Crystal, System, Functional, Remark, Result
amorphous Ga-Zn oxide (Ga:Zn = 2:1), "Ga atom (neighbours O at 1.87, 1.87, 1.98 and 2.12 Å; H at 1.73 Å; nearest metal Zn at 3.02 Å; 1.63 Å from the defect) at an O vacancy holding two H (charge +2; as one H on metal and a hydroxyl; the missing O was bonded to 3 Ga; nearest metals Ga at 1.6 Å, Ga at 2.0 Å, Ga at 2.3 Å, Zn at 3.1 Å and Ga at 3.2 Å)", LAK on r²SCAN geometries, such values missed their lab check; a learned potential made the glass, ⁷¹Ga quadrupole coupling constant (C_Q) 12.6 MHz; EFG asymmetry parameter η 0.64
single Zr atom adsorbed on bare Si(100) in the p(2×2) asymmetric-dimer reconstruction, -, GGA-PBEsol, the same calculation in r2SCAN+rVV10 missed its lab check on barriers, "surface migration energy by the hopping mechanism, easiest direction 1.918 eV"
"Si-O bond breaking by H2O, with assistance from HF, in the water-solvated Si(OH)3-OSiH3 cluster model of SiO2", "1 M etchant, 3 more waters treated explicitly, associative channel", ωB97M-V/SMD//B3LYP-D4, this method missed its lab check, electronic energy of the adduct (third intermediate) referenced to the infinitely separated reactants 6.1 kJ mol⁻¹; electronic energy of the fourth saddle point (Si–O dissociation step) relative to the separated-reactant asymptote 7.1 kJ mol⁻¹; relative electronic energy of the product complex (separated reactants set to zero) -35.1 kJ mol⁻¹
amorphous In-Zn-O with In:Zn = 1:2, "Zn atom (bonded to 4 O; 3.88 Å from the defect) at an O vacancy (charge +2; the missing O was bonded to 3 In and 2 Zn; nearest metals Zn at 2.2 Å, In at 2.4 Å, In at 2.4 Å, Zn at 2.4 Å and In at 2.6 Å)", r²SCAN, such values missed their lab check; a learned potential made the glass, electric quadrupole interaction constant C_Q(⁶⁷Zn) 22.8 MHz; EFG asymmetry parameter η 0.44